Calculated properties

gas-phase reaction Fe(acac)3 → Fe(acac)2 + acac, acac: acetylacetonato by PBE0-D3(BJ) (remark: a ground state's spin is unsure) -> shortest Fe-O distance to the leaving ligand in the reactant 2.011 Å, longest Fe-O distance to the leaving ligand in the reactant 2.019 Å, total Wiberg-Mayer bond order to the leaving ligand 0.61, Bader charge on the leaving ligand in the reactant -0.67 e, electronic dissociation energy to unrelaxed fragments 347 kJ/mol